DFT results

C on Si's site near the interface of SiO2 on the polar faces of 4H-SiC (model 3), 0.8 Å into the 4H-SiC from interface 1, the Si face, (0001), of 4H-SiC against SiO2, at a site bonded to 3 C + 1 O / r²SCAN (remark: one site in one model; the same calculation in HSE06 missed its lab check) / 0/-1 CTL referenced to the 4H-SiC VBM 1.82 eV